Q: What does r²SCAN on HSE06 geometries give for Ag_{Si} in 3C-SiC (3C polytype, charge -1, spin 1, about C3v symmetry, nucleus: Si with 4 C at 1.81 to 1.90 Å, 3.8 Å from the atom with the most spin, mean of 3 alike)?
A: The integrated spin magnetization in the atom's Voronoi volume is 0.007 electrons.

Q: What does PBEsol on HSE06 geometries give for the Sc_{Hf}-F_{O} complex in monoclinic HfO2 (charge +1, spin 1/2, on the O site with 3 Hf at a mean 2.08 Å, about C1 symmetry, nucleus: Hf with 7 O at 2.04 to 2.23 Å, 2.23 Å from the atom with the most spin)?
A: The integrated spin magnetization in the atom's Voronoi volume is -0.009 electrons.